| Compound | Space group | Case | Functional | Result |
|---|---|---|---|---|
| A15 PdTi<sub>3</sub> | - | Nb incorporated on the Ti sublattice, 1 out of 24 | r2SCAN | ΔE<sub>sub</sub> 0.06 eV |
| TiCs<sub>2</sub>Br<sub>5</sub>I (100) surface | I4mm, no. 107 | 3.8 Å thick film | HSE06 | mean nearest-neighbour (NN) spacing 2.789 Å; z<sub>max</sub> − z<sub>min</sub> of the slab's atomic positions 3.558 Å; minimum distance between any two atoms 2.493 Å |
| Ga<sub>4</sub>SrO<sub>7</sub> | C2/c, no. 15 | P incorporated on the O sublattice (site 1 of 4), 1 out of 14 | r2SCAN | unit-cell edge length a 14.15 Å; unit-cell edge length b 9.563 Å; cell parameter along the c axis 5.606 Å; average of the 2 shortest interatomic distances from the doping site 2.230 Å; relative change in volume per atom 6.482 % |
| Nb3WSe8 | Cm | - | HSE06+D3(BJ) | calculated band-gap energy 0.00 eV |